Stillinger-Weber (force field) run on CdHgSTe (space group P3m1), +1% equibiaxial strain in (11-20) finished: lowest optical phonon at the zone centre (negative if imaginary) = 59.58 cm⁻¹
DFT-r2SCAN run on In2AlP2As (space group Cm), lattice fixed to that of In2GaP2As finished: calculated smallest direct gap = 1.380 eV
TM run on BaTi2AlO6 (space group Cm), +2% [001] uniaxial strain finished: calculated band gap = 0.17 eV
rMS-RPBEl run on Ag4CoAl5 (space group P4/mmm) finished: density of states within about 0.2 eV of the Fermi level = 0.304 states/eV per atom, spin polarisation near the Fermi level = -1.12 %, largest spin moment on one atom = 0.842 μB